Computed values

| Crystal | Symmetry | Theory | Static permittivity |
|---|---|---|---|
| Ra4SSe5Sr2 | C2/m, no. 12 | DFT-r2SCAN | 15 |